DFT results

compound	symmetry	system	method	length of the most stretched In–P bond at 12.5% tensile strain [Å]	length of the most stretched In–P bond at 15% tensile strain [Å]	length of the most stretched In–P bond at 17.5% tensile strain [Å]	length of the most stretched In–P bond at 20% tensile strain [Å]	length of the most stretched In–P bond at 22.5% tensile strain [Å]	length of the most stretched In–P bond at 24.1% tensile strain [Å]
InP	F4̄3m, cubic	in tension along [110], other stresses relaxed	r²SCAN	2.667	2.694	2.721	2.748	2.775	2.789